clean Si(001)-2×1, reaction SiH2Br2(g) → SiH2Br* + Br* (dissociative adsorption; the two halves go to the two atoms of one dimer) at whichever two nearby dimer atoms give the lowest path (bare Si and bare Si), 2.36 nm² cell
functional: r2SCAN+rVV10
remark: not checked against measurements
adsorption energy before reaction, E(adsorbed) − E(separated): -0.58 eV
reaction energy from separated reactants to product: -2.58 eV

α-cristobalite SiO2(101) with 4.9 single silanols per nm², reaction O-MoCl4* + AlHMe2 → O-MoHCl3* + AlMe2Cl (ligand swap with a co-reactant; following O-H* + MoCl5 → O-MoCl4* + HCl; the grafted Mo is bonded to one O of the surface), 1.63 nm² cell
functional: HSE06-D3(BJ)//r2SCAN+rVV10
remark: not checked against measurements
adsorption energy before reaction, E(adsorbed) − E(separated): -1.80 eV
reaction energy from separated reactants to separated products: -0.91 eV
pre-desorption reaction energy, from separated reactants to adsorbed products: -2.08 eV
energy required to desorb the gaseous product: 1.17 eV